{"compound": "amorphous oxide with a metal composition of In:Ga:Zn = 3:1:1", "system": "O atom (neighbours In at 2.07 Å (which has 5 O), In at 2.11 Å (5 O), In at 2.12 Å (5 O)), pristine, quenched model 2", "method": "r²SCAN ΔSCF", "remark": "not checked against measurements; a learned potential made the glass", "ΔBE(O 1s) relative to the O mean in the defect-free film [eV]": -0.43}
{"compound": "amorphous InGaZnO4 of low density (4.75 g/cm³)", "system": "Zn atom (bonded to 4 O; 2.75 Å from the defect) at interstitial H (charge -1; as H on metal; nearest metals Ga at 1.6 Å, In at 2.6 Å, Zn at 2.7 Å, In at 3.4 Å and Ga at 3.6 Å)", "method": "DFT-r2SCAN", "remark": "such values missed their lab check; a learned potential made the glass; usually not the lowest form at this charge", "⁶⁷Zn C_Q [MHz]": -11.3, "EFG asymmetry parameter η": 0.25}
{"compound": "As DB (AsGaIn back-bonded) near Al₂O₃/In₀.₅Ga₀.₅As(001) with As termination", "system": "1.3 Å into the In0.5Ga0.5As from interface 1, the upper As-terminated (001) face of In0.5Ga0.5As against Al2O3, total charge 0, reaction: As-H → bare As + H in a nearby bond", "method": "RPBE", "remark": "one path at one site in one model; the bonds that change differ from those named; not checked against measurements", "reaction energy, ΔE [eV]": 0.34}
{"compound": "Mo(NH₃)Br on Mo/N-terminated β-Mo₂N(001)", "method": "r²SCAN+rVV10//rev-vdW-DF2", "remark": "the same calculation in rev-vdW-DF2 missed its lab check", "energy of formation from Mo(s), HBr(g), NH₃(g) and H₂(g) [eV]": -1.92}
{"compound": "an O vacancy near the interface of SiO2 on Si(001) (model 2)", "system": "0.8 Å into the Si from interface 1, at a site bonded to 2 Si, Fermi level at the VBM of Si, against O2 molecules", "method": "DFT-r2SCAN", "remark": "one site in one model; not checked against measurements", "ΔH_f (q = 0) [eV]": 4.07}
{"compound": "the gas-phase dissociation AsH(NH2) → AsH + NH2", "method": "ωB97M-V//ωB97X-D3(BJ)", "remark": "not checked against measurements", "energy required to break the bond at T = 0 K [eV]": 2.76}
{"compound": "indium antimonide-I", "system": "Cu-on-In substitution (CuIn)", "method": "r²SCAN+rVV10 with HSE06 band edges", "remark": "an unsure finite-size correction; spin-orbit coupling matters here, and is left out; less sure for a partly filled d or f shell; a charge may not be stable; this method missed its lab check", "(-2/-1) double acceptor level above the valence band [eV]": 0.25, "(-2/-1) double acceptor level below the conduction band [eV]": 0.11, "experiment": "InSb (F-43m): defect level above the valence band = 0.056 eV (for Cu, double acceptor, deeper level)"}
{"compound": "the gas-phase dissociative ionization e⁻ + CrO2H2 → Cr(O)H2 + O⁺ + 2 e⁻", "method": "PBE0-D3(BJ)//ωB97X-D3(BJ)", "remark": "not checked against measurements; the double hybrid and the other functionals disagree", "reaction threshold energy from thermochemistry at 0 K [eV]": 18.29}
{"compound": "amorphous InZnO_x (In/Zn = 1/3)", "system": "O atom (bonded to 1 In and 3 Zn; 2.15 Å from the defect) at an O vacancy (charge +2; the missing O was bonded to 1 In and 3 Zn; nearest metals In at 2.1 Å, Zn at 2.3 Å, Zn at 2.7 Å, Zn at 3.1 Å and Zn at 3.2 Å)", "method": "DFT-r2SCAN", "remark": "such values missed their lab check; a learned potential made the glass", "¹⁷O quadrupolar coupling constant C_Q [MHz]": 3.38, "EFG asymmetry parameter η": 0.61}
{"compound": "overlayer of N atoms on the mixed Mo/Si termination of tetragonal MoSi₂(110)", "system": "A = 1.25 nm²", "method": "rev-vdW-DF2", "remark": "not checked against measurements", "E_f per adsorbate at 0.8 nm⁻² (average, referenced to N₂(g)) [eV]": -1.36, "E_f per adsorbate at 2.4 nm⁻² (average, referenced to N₂(g)) [eV]": -1.26}
{"compound": "bare W(110)", "system": "reaction Hf(OtBu)4 → C16H35HfO4* + H* (by C-H scission; Hf(OtBu)4 = tetrakis(tert-butoxo)hafnium) at a full inhibitor layer of (dimethylamino)trimethylsilane (bound by SiMe3(NMe2) → SiC5H14N* + ½ H2; 2.0 per nm²), 1.48 nm² cell, gas at 10 Pa", "method": "transition-state theory on r²SCAN+rVV10", "remark": "not checked against measurements; assumes that the H is carried off; with estimated vibrations", "lg(r_net / s⁻¹) per site, competing pathways excluded, T = 150 °C": -16.5, "lg(r_net / s⁻¹) per site, competing pathways excluded, T = 250 °C": -14.8, "lg(r_net / s⁻¹) per site, competing pathways excluded, T = 350 °C": -13.6}
{"compound": "bare Ru(0001) slab", "system": "reaction HfCp(NMe2)3 → C11H22HfN3* + H* (by C-H scission; HfCp(NMe2)3 = (cyclopentadienyl)tris(dimethylamido)hafnium) at a full inhibitor layer of bis(dimethylamino)dimethylsilane (bound by SiMe2(NMe2)2 → SiC6H17N2* + ½ H2; 1.9 per nm²), 1.57 nm² supercell, gas pressure 10 Pa", "method": "transition-state theory on rev-vdW-DF2//r²SCAN+rVV10", "remark": "not checked against measurements; an unconfirmed saddle; assumes that the H is carried off; the inhibitors move aside, over an unknown barrier; with estimated vibrations", "lg(r_net / s⁻¹) per site, competing pathways excluded, T = 150 °C": -12.1, "lg(r_net / s⁻¹) per site, competing pathways excluded, T = 250 °C": -11.1, "lg(r_net / s⁻¹) per site, competing pathways excluded, T = 350 °C": -10.4}